r2SCAN+rVV10 predicts that Cs3GeTe3 (C2/c) (treated as non-magnetic) has a computed E_g of 1.44 eV.
r2SCAN predicts that a Na4TeO5(11-1) slab (P-1) has a VBM depth below vacuum of 4.92 eV.
r2SCAN+rVV10 predicts that BaAl2ON2 (Pca21) has a modulus of elasticity in shear of 40 GPa and an E of 99 GPa.
r2SCAN predicts that the indium aluminum phosphide InAl2P3 (Cmc21) has a heat of formation of -0.62 eV per atom.
r2SCAN predicts that a Sr2CuTeF3(102) slab (P4/nmm) has a surface energy of 0.47 J m⁻².
r2SCAN gives the Y-Co-Al compound YCo2Al (Pmma) a heat of formation of -0.30 eV per atom.
r2SCAN predicts that the calcium cobalt silicide CaCoSi (P4/nmm) has a modulus of elasticity in shear of 46 GPa and an E of 112 GPa.
r2SCAN+rVV10 gives the cesium rubidium lithium telluride Cs3RbLi3Te3 (P4/nmm) a modulus of elasticity in shear of 8 GPa and an E of 18 GPa.
r2SCAN predicts that the manganese cobalt arsenide Mn8Co13As8 (I-4m2) has a modulus of elasticity in shear of 78 GPa and an E of 205 GPa.
r2SCAN+rVV10 gives the potassium sodium cadmium telluride KNaCdTe2 (Pnma) an average volume per atom of 32.6 Å³ per atom.
HSE06 predicts that Pb2InTe2Br (Cmcm) has a computed E_g of 0.49 eV.
r2SCAN gives KTi6O4N4 (P21/m) a density of 4.26 g/cm^3, a crystal binding energy relative to isolated atoms of 6.41 eV per atom and a density of states at the Fermi energy of 0.401 per eV per atom.
r2SCAN, without spin-orbit coupling, at 300 K predicts that Sr16Ag2Zr3Ti11O48 (P1) has an electron density-of-states effective mass of 1.89 m0 and a valence-band DOS effective mass of 2.90 m0.
r2SCAN+rVV10 predicts that a CuGa2Al(NH3)Se5(010) slab (Pmn21) has a surface energy of 0.20 J m⁻².
HSE06 predicts that the gallium tantalum oxide GaTaO4 (I41md) has a computed smallest direct band-gap energy E_g,dir of 4.05 eV.
r2SCAN+rVV10 gives Nb3Sb4Te3 (Im-3m) a K_0 of 100 GPa.